Within DD-PBE0 on HSE06 geometries, the Ti(Hf)–Mg(Hf) center in baddeleyite-type hafnium oxide (charge -1, spin 1/2, about C1 symmetry, nucleus: Ti with 7 O at 1.78 to 2.40 Å, part of the defect, 4.2 Å from the atom with the most spin) (remark: transition-metal guests' couplings missed their lab check; this charge is never the stable one) is found to have an isotropic ⁴⁷Ti hyperfine coupling a of -0.04 MHz and an axial ⁴⁷Ti hyperfine coupling b (A∥ = a + 2b) of -0.05 MHz. Within DFT-r2SCAN, a freestanding 1.87 nm thick membrane with (110) surface orientation, made of OsSi (osmium monosilicide) (Pm-3m, cubic) (9-layer slab at 300 K, current in the [001] direction) (remark: not checked against measurements) is found to have a ballistic conductance per width (Fermi level shifted by -0.2 eV) of 17.0 G₀/nm, a ballistic conductance per width (Fermi level shifted by -0.1 eV) of 15.6 G₀/nm, a ballistic conductance per width (Fermi level shifted by +0.1 eV) of 14.0 G₀/nm and a ballistic conductance per width (Fermi level shifted by +0.2 eV) of 14.1 G₀/nm. The N(O)–C(O) center in HfZrO4 (HZO) (Pc, monoclinic) (polar orthorhombic phase, Hf and Zr in alternate (001) planes, charge -1, at a 4-fold site of O and a 3-fold site of O, C1 symmetry, atom: the defect's C, with 1 N, 4 Zr, 2 Hf and 3 O as neighbours) was studied in DFT-r2SCAN, where its on-site force constant (stiffest axis, with all other atoms held) equals 23.3 eV/Å², its on-site force constant (middle axis, with all other atoms held) equals 14.1 eV/Å² and its on-site force constant (softest axis, with all other atoms held) equals 8.97 eV/Å². Within HISS, Ag on Ga's site in zinc-blende GaAs (F-43m) (net spin 2 μB at charge 0 and 1 μB at charge -1) is found to have a mass-weighted displacement ΔQ between the charge states (0/-1) of 2.19 amu^½ Å and a largest displacement of an atom between the charge states (0/-1) of 0.07 Å. Dissolved Ru in AuAl2 (Fm-3m) (rich limits set by the pure elements or spontaneous vacancies, ignoring other compounds) was studied in DFT-r2SCAN (remark: this method missed its lab check; this route is in doubt), where its equilibrium activation energy of diffusion by Al vacancies, from its most stable site (Au-rich) equals 3.17 eV and its equilibrium activation energy of diffusion by Al vacancies, from its most stable site (Al-rich) equals 6.07 eV. Within DFT-r2SCAN, an H atom (neighbours Ga at 1.65 Å (which has 3 O), Zn at 1.74 Å (3 O); nearest O at 2.56 and 2.68 Å) at an O vacancy holding one H (charge +1; as H on metal; the missing O was bonded to 1 In, 1 Ga and 1 Zn; nearest metals Ga at 1.7 Å, Zn at 1.8 Å, In at 2.3 Å, Zn at 3.4 Å and In at 3.5 Å) in amorphous In-Ga-Zn oxide (In:Ga:Zn = 5:1:3) (remark: such values missed their lab check, which had only other elements; a learned potential made the glass) is found to have a quadrupole coupling C_Q of ²H of 0.070 MHz and a field-gradient asymmetry η of 0.47. Within a mean-field microkinetic model on rev-vdW-DF2 (worse than guessing on published processes), thermal ALD of Pt on Pt(111) using Pt(CH3)2(CO)2 and (CH3)3CNH2 (doses: 10 Pa for 2 s then 100 Pa for 10 s, with 5 s purges) (remark: this model missed its lab check; the model has no sink for the precursor's carbon, so any that stays limits growth; no growth of Pt, with solid C favoured; that may be false, as this functional puts deposition too far uphill) is found to have a net Pt growth per cycle (100 °C) of 0.070 atoms/nm². Within r²SCAN ΔSCF on r²SCAN+rVV10 geometries, a surface Ta atom (bonded to 10 Ta, and to 2 C of the adsorbate; level with the adsorbate-free surface's top heavy atom) beside reacted C2H4 (split into C2H2 (on Ta) and 2 × H (on Ta)) on uncovered (110) face of tantalum (θ = 0.81 nm⁻²) (remark: other products may be lower) is found to have a core-level Ta 4f7/2 binding energy (from the Fermi level, calibrated to one measured line) of 22.09 eV, a core-level Ta 4f7/2 binding-energy shift (relative to the substrate's own line) of 0.53 eV, an initial-state part of the Ta 4f7/2 shift (relative to the substrate's own line) of 0.55 eV and a final-state (screening) part of the Ta 4f7/2 shift (relative to the substrate's own line) of -0.02 eV. A hydroxyl's O at interstitial H (charge +1) in glassy In2O3 was studied in HSE06 ΔSCF on r²SCAN geometries (remark: a learned potential made the glass; without the cell's charged background, about 0.2 eV higher per unit of positive charge; some sites aren't minima in HSE06; some sites include a lasting rearrangement of the glass), where its core-level O 1s binding-energy shift (relative to its element's mean in the defect-free film, mean over 29 sites) equals 1.63 eV, its core-level O 1s binding-energy shift (relative to its element's mean in the defect-free film, lowest of 29 sites) equals 0.88 eV, its core-level O 1s binding-energy shift (relative to its element's mean in the defect-free film, highest of 29 sites) equals 2.40 eV, its core-level O 1s binding-energy shift (relative to its element's mean in the defect-free film, mean over the 6 sites where it's bonded to 2 In) equals 1.35 eV and its core-level O 1s binding-energy shift (relative to its element's mean in the defect-free film, mean over the 22 sites where it's bonded to 3 In) equals 1.71 eV. The reaction W-O + H2S → W-SH + H-O of one molecule with one W-O bond in WO3 with an amorphous structure (representative scissile bond of 2.02 Å, attacked W center 5-fold coordinated by O, departing O 2-fold by W with a bond angle of 170°) was studied in r²SCAN+rVV10 (remark: a learned potential made the glass; its cells are open ones, with large voids; rough, as the saddle's unstable mode wasn't resolved; the attacked bond doesn't fully break), where its zero-point correction to the transition-state energy (relative to the free gas and the empty glass) equals 0.05 eV. Within r²SCAN on r²SCAN+rVV10 geometries, a C atom (bonded to 3 H and N; one of 4 alike) of intact adsorbed SiMe2(NMe2)2 on bare InP (110) substrate (θ = 0.68 nm⁻²) is found to have a Bader charge of C (ground state) of 0.38 e, a Bader charge of C (with the core hole, counting its charge) of -0.75 e, an adsorbate's gain of Bader electrons with the core hole (which overstates the charge transfer) of 0.11 and a range of the initial-state C 1s shifts over the like atoms (highest less lowest) of 0.47 eV. Within DFT-r2SCAN, the V(In)–Si(Ga) center in InGaZnO4 (IGZO) (P2/m, monoclinic) (cations ordered, In site, first shell of 6 O with mean distance 2.19 Å, m_tot = 2 μB at q = +2 and 1 μB at q = +1) (remark: the same atoms are lower as another defect; this method missed its lab check) is found to have a transition level above valence band (+2/+1) of 0.13 eV and a transition level below conduction band (+2/+1) of 1.66 eV. Si–Si oxidation by ClO⁻(aq) in silicon modeled as the SiH2F-SiH3 cluster (stepwise oxidative pathway, 1 M etchant, 3 added explicit waters) was studied in ωB97M-V/C-PCM//B3LYP-D4 (remark: this method missed its lab check; rough, as its top isn't a saddle; only the oxidant's O transfer was searched, and its Cl transfer may be much faster), where its Gibbs energy barrier at 25 °C (largest rise from the reactants or any minimum reached first) equals 37.3 kJ/mol and its log10 of the Eyring rate per bond in s⁻¹ (25 °C, 1 mol/L of etchant) equals 6.3. Cd on Ti's site in tetragonal SrTiO3 (I4/mcm) (charge -1, spin 1/2, about C1 symmetry, nucleus: O with 2 Ti at 1.89 to 2.06 Å and 2 Sr at 2.72 to 2.74 Å, 2.69 Å from the atom with the most spin) was studied in DFT-HSE06 (remark: this charge is never the stable one; some of the distortion may be the host's own), where its principal ¹⁷O hyperfine value (smallest in size) equals -0.44 MHz, its principal ¹⁷O hyperfine value (middle in size) equals -0.62 MHz, its principal ¹⁷O hyperfine value (largest in size) equals -24.9 MHz and its core-polarization part of the isotropic ¹⁷O hyperfine coupling equals 7.03 MHz. An O atom (bonded to 1 Ga and 2 Zn; 2.86 Å from the defect) at an O vacancy (charge +2; the missing O was bonded to 1 Ga and 3 Zn; nearest metals Zn at 2.3 Å, Zn at 2.4 Å, Zn at 2.6 Å, Ga at 3.0 Å and Zn at 3.4 Å) in amorphous In-Ga-Zn oxide (In:Ga:Zn = 2:1:3) was studied in DFT-r2SCAN (remark: not checked against measurements; a learned potential made the glass; without the cell's charged background, about 0.2 eV higher per unit of positive charge; with the core hole its sign may differ), where its initial-state O 1s binding-energy shift (relative to its element's mean in the defect-free film) equals 0.02 eV and its initial-state O 1s binding-energy shift (relative to the same atom without the defect) equals 0.18 eV. Si2Cl6 on GaN(0001) terminated by a 3:1 mix of NH2 and NH3 on the top Ga atoms (adsorbed without dissociation, 0.95/nm²) was studied in HSE06-D3//r²SCAN+rVV10 (remark: not checked against measurements; the slab has an unscreened polarization field; at best metastable, as a reacted form is lower in r2SCAN+rVV10), where its adsorption energy (negative if bound) equals -0.61 eV. Within DFT-HSE06, interstitial O in amorphous Ga-Zn-O with an Ga/Zn atomic ratio of 5/1 (at a site where it rests at charge 0 as a peroxide ion, with O bonded to Ga at 1.90 Å, Ga at 2.23 Å, Zn at 2.36 Å, and O bonded to Ga at 1.96 Å, Ga at 2.08 Å) (remark: a learned potential made the glass; not checked against measurements, and a related check on crystals missed; a single hole may be bound too weakly; one site in one model; a lower form exists) is found to have a transition level below conduction band (-1/-2) of 2.18 eV and a transition level above valence band (-1/-2) of 1.45 eV. The band of the rock of CH2 bonded to two C (the higher in wavenumber of 2 such; one mode per cell) at the reacting site after the step Ru(chd)(CO)3 → Ru(chd)(CO)2* + CO (chd = 1,3-cyclohexadiene) on NH2/NH-terminated β-Si3N4(0001) (6.0 NH2 nm⁻², 6.0 NH nm⁻²) (cell area 1.5 nm²) was studied in DFT-PBEsol (remark: not checked against measurements; the product may have lower forms), where its infrared intensity (per cell, field normal to the surface) equals 0.0 km/mol. Within DFT-r2SCAN, an ordered alloy with Ca on 1 of 16 Ru sites in Ru (P63/mmc) (neutral Ru15Ca cell of symmetry P-6m2, in tension along [0001], other stresses relaxed) (remark: run without spin, though a magnetic state lies lower at the highest stress) is found to have a true tensile stress (at 15% tensile strain) of 28.0 GPa, a true tensile stress (at 17.5% tensile strain) of 28.1 GPa and a true tensile stress (at 20% tensile strain) of 27.4 GPa. the post-reactive complex for BBr2CH2CH3 + Zn(C2H5)2 → BBr(CH2CH3)2 + Zn(C2H5)Br (ligand exchange, gas phase) (multiplicity = 1) was studied in PW6B95-D3(BJ)//ωB97X-D3(BJ) (remark: not checked against measurements), where its enthalpy at 298 K relative to the separated reactants equals -162.0 kJ/mol. The Li(i)–Ga(Si) center in low quartz (silica) (charge +1, spin 1/2, about C1 symmetry, nucleus: Ga with 4 O at 1.74 to 1.93 Å and 1 Li at 2.63 Å, part of the defect, 1.93 Å from the atom with the most spin) was studied in r²SCAN on HSE06 geometries (remark: HSE06, which gave the structure, may spread the hole too far; the isotropic part lacks core polarization; in a test radical the isotropic part was over 25% off the all-electron value), where its isotropic ⁶⁹Ga hyperfine coupling a equals -64.2 MHz and its axial ⁶⁹Ga hyperfine coupling b (A∥ = a + 2b) equals -1.23 MHz. Within B3LYP-D4/C-PCM, the first transition state in the aqueous cleavage of the Si-O bond of Si-OH at a corner of the cage Si4O6, whose other corners bear H (a cluster model of SiO2) by H3PO4 (3 further explicit waters, etchant at 1 mol/L, associative path; at this point: Si-O forms) is found to have a magnitude of the imaginary frequency of 106 cm-1. Within rev-vdW-DF2, Si-terminated NiSi2(111) with subsurface interstitial B (B in its lowest-energy position at depths up to 2.58 Å, 2.0 atoms nm⁻²) (remark: this method missed its lab check on pure metals; a host atom moved far off its site; metastable, as a structure with a displaced host atom lies lower) is found to have an absorption energy (B taken from gaseous BH3 minus 3/2 H2, negative if exothermic) of 1.28 eV and an energy relative to B on the surface of 0.45 eV. Within PBEsol ΔSCF on r²SCAN geometries, an N atom (bonded to 6 Ti at 2.06 to 2.13 Å; 3.0 Å from the defect's centre; 1.2 Å into the electrode from the electrode's outer plane that the polarization points towards) at O on N's site (1.2 Å into the electrode from the electrode's outer plane that the polarization points towards) in a stack of orthorhombic Hf0.5Zr0.5O2 between TiN(111) electrodes (remark: atoms' shifts narrowly missed their lab check; one small model of the interface; the stack's own moments are left out) is found to have a core-level N 1s binding energy (from the Fermi level, calibrated to one measured line) of 397.83 eV, a core-level N 1s binding-energy shift (relative to the mean line inside the electrode without the defect) of 0.51 eV, an initial-state part of the N 1s shift (relative to the mean line inside the electrode without the defect) of 0.39 eV and a final-state (screening) part of the N 1s shift (relative to the mean line inside the electrode without the defect) of 0.12 eV. 2H-WS2 (P63/mmc) with C on 2.08% of the S sites (7.7×10²⁰ cm⁻³) (bulk layered crystal, periodic array of neutral dopants, at the undoped r2SCAN+rVV10 lattice, no spin-orbit coupling) was studied in TASK on r²SCAN+rVV10 geometries (remark: not checked against measurements), where its band velocity relative to the undoped band's (corrected for the array's band folding, valence band, at the level that one hole per dopant would reach) equals 0.73, its spectral weight kept by the unfolded band (valence band, at the level that one hole per dopant would reach) equals 77 %, its share of the band on C (valence band, at the level that one hole per dopant would reach) equals 2.4 % and its share of the band on the replaced atom before doping (valence band, at the level that one hole per dopant would reach) equals 0.7 %. Within RPBE, the (112)[1-10] symmetric tilt grain boundary in C11b MoSi2 (stretched perpendicular to the GB plane at 0 K, in-plane lattice parameters fixed, bicrystal of 42 sites, 4.5 Å minimum width, GBs 14 Å apart, energy cutoff of 450 eV, strain measured from the undoped bicrystal length, tension taken as positive) is found to have a normal stress (at 0% strain) of 0.1 GPa, a normal stress (at 3% strain) of 9.9 GPa, a normal stress (at 6% strain) of 17.1 GPa, a normal stress (at 9% strain) of 21.4 GPa, a normal stress (at 10.5% strain) of 22.5 GPa and a normal stress (at 11.25% strain) of 22.8 GPa. The Cu(i)–Ge(Si) center in Si (silicon) (charge 0, spin 1/2, about C2v symmetry, nucleus: Si with 4 Si at 2.35 Å, 4.77 Å from the atom with the most spin, mean of 2 alike) was studied in PBEsol on HSE06 geometries (remark: probably depends on the cell's size; the isotropic part lacks core polarization), where its isotropic ²⁹Si hyperfine coupling a equals -62.4 MHz and its axial ²⁹Si hyperfine coupling b (A∥ = a + 2b) equals -2.05 MHz. Within DD-PBE0 on HSE06 geometries, Ti on Mg's site next to interstitial H in MgO (Fm-3m) (charge -1, spin 1, about C3v symmetry, nucleus: Ti with 1 H at 1.69 Å and 6 O at 2.23 to 2.25 Å, part of the defect and with the most spin) (remark: transition-metal guests' couplings missed their lab check; much of the isotropic part may be the PAW potential's error; the orbital term is left out, and may be large) is found to have an isotropic ⁴⁷Ti hyperfine coupling a of 41.5 MHz. SiHF3* on Co/Si-terminated CoSi2(110) was studied in detailed balance with unit sticking on optB88-vdW//rev-vdW-DF2 (remark: the same calculation in rev-vdW-DF2 missed its lab check on binding energies), where its log10 of the desorption rate constant in s⁻¹ (200 °C) equals 12.6, its log10 of the desorption rate constant in s⁻¹ (300 °C) equals 12.9 and its log10 of the desorption rate constant in s⁻¹ (400 °C) equals 13.1. (100) cleavage through a layer of substitutional Sn on Fe sites in Fe (iron) (Im-3m, cubic) (3.22 Sn atoms/nm² (1 per 4 primitive surface cells), charge-neutral supercell, cleaved between atomic layers 1.39 Å apart) was studied in r²SCAN+rVV10 on rescaled PBEsol geometries (remark: not checked against measurements), where its peak traction (in rigid separation, estimated at PBEsol's peak opening) equals 27.9 GPa. Within RPBE, F at a vacancy of Ni near Ni on Al's site in Ni2Al3 (P-3m1) (replacing one 1a Al atom) (remark: not checked against measurements) is found to have a formation energy relative to that of off-center F on Al's site, at the 1a Al site of -0.74 eV. Within r²SCAN+rVV10//rev-vdW-DF2, HCOOH* → HCOO* + H* on Ir(211) precovered with 9.1 CO/nm² (surface cell area 1.09 nm²) (remark: not checked against measurements) is found to have a reaction energy (each species adsorbed separately) of -0.70 eV.